Calculated properties

[r²SCAN] HLuSe in No. 187: distance to the next valence band = 1.16 eV
[r²SCAN] Ba3SrCl4F4 in P4mm: distance to the next valence band = 0.00 eV
[r2SCAN+rVV10] CdI2-type germanium diiodide: distance to the next valence band = 0.88 eV
[r2SCAN+rVV10] Br5Cs4Rb in No. 71: distance to the next valence band = 0.00 eV
[r2SCAN+rVV10] As4Ba2LaPa in No. 10: distance to the next valence band = 0.20 eV
[r2SCAN+rVV10] C3H6N10O in No. 14: distance to the next valence band = 0.00 eV
[r2SCAN+rVV10] Cl12RhSbTl4 in No. 123: distance to the next valence band = 0.00 eV
[r²SCAN] BBaBiS4 in No. 11: distance to the next valence band = 0.12 eV
[r²SCAN] BrCsF8H2 in No. 12: distance to the next valence band = 1.49 eV
[r²SCAN] AsClO4Th in No. 12: distance to the next valence band = 0.18 eV
[r²SCAN] cubic CaTiO3 in Pm-3m: distance to the next valence band = 0.00 eV
[r2SCAN+rVV10] Cl3INa in No. 12: distance to the next valence band = 0.11 eV
[r2SCAN+rVV10] C7H5NO5Pb in No. 14: distance to the next valence band = 0.09 eV
[r²SCAN] Cl3O10Se2Tb5 in No. 12: distance to the next valence band = 0.00 eV
[r²SCAN] α-silver metavanadate: distance to the next valence band = 0.20 eV
[r2SCAN+rVV10] InAlS2 in C2/m: distance to the next valence band = 1.03 eV
[r²SCAN] NaLiHg2F6 in R-3: distance to the next valence band = 0.00 eV
[r2SCAN+rVV10] Rb4Pr3BiS8 in R-3m: distance to the next valence band = 0.22 eV
[r²SCAN] ZrV2O7 in Pa-3: distance to the next valence band = 0.00 eV
[r²SCAN] barium dititanate (BaTi2O5) in No. 62: distance to the next valence band = 0.00 eV
[r²SCAN] CaGeN2 in Pna21: distance to the next valence band = 0.00 eV
[r²SCAN] K2O6OsTl2 in No. 12: distance to the next valence band = 0.86 eV
[r²SCAN] NaTlHgF6 in P42nm: distance to the next valence band = 0.00 eV
[r²SCAN] thallium chlorate (TlClO3) in No. 160: distance to the next valence band = 0.29 eV
[r2SCAN+rVV10] C7H7N5S in No. 15: distance to the next valence band = 0.00 eV
[r²SCAN] B2O5SrZn in No. 5: distance to the next valence band = 0.49 eV
[r²SCAN] F8TiZn2 in No. 12: distance to the next valence band = 0.01 eV
[r2SCAN+rVV10] C7H10Cl3NO4 in No. 144: distance to the next valence band = 0.00 eV
[r²SCAN] Ag2HfO6Te in No. 225: distance to the next valence band = 0.00 eV
[r²SCAN] O8SrTiV2 in No. 12: distance to the next valence band = 0.11 eV
[r²SCAN] svyatoslavite (CAS2): distance to the next valence band = 0.00 eV
[r2SCAN+rVV10] GaS3Sb in No. 14: distance to the next valence band = 0.03 eV